Pd6Au3Zn (P21/m, #11)
functional: r2SCAN
occupation n_4d per Pd atom: 9.4
DOS-weighted average of E − EF over occupied Pd 4d states: -2.27 eV
occupation n_5d per Au atom: 9.7
DOS-weighted average of E − EF over occupied Au 5d states: -4.04 eV
occupation n_3d per Zn atom: 10
DOS-weighted average of E − EF over occupied Zn 3d states: -6.91 eV

C8H4O6U (C2/c)
functional: r²SCAN+rVV10
occupation n_6d per U atom: 1.7
occupied U 6d band center relative to the valence band maximum: -3.87 eV
occupation n_5f per U atom: 2.6
occupied U 5f band center relative to the valence band maximum: -1.98 eV
occupation n_1s per H atom: 0.7
occupied H 1s band center relative to the valence band maximum: -5.13 eV

Cd3O2Cl2 (P21/c)
functional: r2SCAN
occupation n_4d per Cd atom: 9.9
occupied Cd 4d band center relative to the valence band maximum: -6.58 eV
occupation n_2p per O atom: 5.3
occupied O 2p band center relative to the valence band maximum: -1.71 eV
occupation n_3p per Cl atom: 5.7
occupied Cl 3p band center relative to the valence band maximum: -2.30 eV

YVSn (P4/nmm)
functional: r2SCAN
occupation n_5p per Sn atom: 3.3
DOS-weighted average of E − EF over occupied Sn 5p states: -2.28 eV

Nb3WB4 (Pm)
functional: r2SCAN
occupation n_4d per Nb atom: 4.1
DOS-weighted average of E − EF over occupied Nb 4d states: -3.46 eV
occupation n_5d per W atom: 4.8
DOS-weighted average of E − EF over occupied W 5d states: -3.69 eV
occupation n_2p per B atom: 2.5
DOS-weighted average of E − EF over occupied B 2p states: -4.85 eV

Mg5Pt6Sb (Immm, #71)
functional: r2SCAN
occupation n_5d per Pt atom: 9.3
DOS-weighted average of E − EF over occupied Pt 5d states: -3.63 eV
occupation n_5s per Sb atom: 1.7
DOS-weighted average of E − EF over occupied Sb 5s states: -10.60 eV
occupation n_5p per Sb atom: 3.7
DOS-weighted average of E − EF over occupied Sb 5p states: -5.12 eV

NaAs (P21/c, #14)
functional: r2SCAN
occupation n_4s per As atom: 1.7
occupied As 4s band center relative to the valence band maximum: -10.38 eV
occupation n_4p per As atom: 3.9
occupied As 4p band center relative to the valence band maximum: -2.41 eV

Y3CuS2 (Immm)
functional: r2SCAN
occupation n_4d per Y atom: 2.2
DOS-weighted average of E − EF over occupied Y 4d states: -2.60 eV
occupation n_3d per Cu atom: 9.7
DOS-weighted average of E − EF over occupied Cu 3d states: -3.16 eV
occupation n_3p per S atom: 4.6
DOS-weighted average of E − EF over occupied S 3p states: -4.81 eV

FeSn2(CN)6 (P-3, #147)
functional: r²SCAN+rVV10
occupation n_2p per C atom: 2.4
occupied C 2p band center relative to the valence band maximum: -4.07 eV
occupation n_2p per N atom: 3.8
occupied N 2p band center relative to the valence band maximum: -3.98 eV

Na3Ag2Br5 (I4/mmm, #139)
functional: r²SCAN+rVV10
occupation n_4d per Ag atom: 9.9
occupied Ag 4d band center relative to the valence band maximum: -2.43 eV
occupation n_4p per Br atom: 5.7
occupied Br 4p band center relative to the valence band maximum: -2.65 eV

Zr2AsP (R3m)
functional: r2SCAN
occupation n_4d per Zr atom: 3.1
DOS-weighted average of E − EF over occupied Zr 4d states: -3.04 eV
occupation n_4s per As atom: 1.5
DOS-weighted average of E − EF over occupied As 4s states: -11.25 eV
occupation n_4p per As atom: 3.8
DOS-weighted average of E − EF over occupied As 4p states: -3.22 eV

HfZr2InB (P4/mmm)
functional: r2SCAN
occupation n_5p per In atom: 2.6
DOS-weighted average of E − EF over occupied In 5p states: -2.12 eV
occupation n_2p per B atom: 2.6
DOS-weighted average of E − EF over occupied B 2p states: -2.49 eV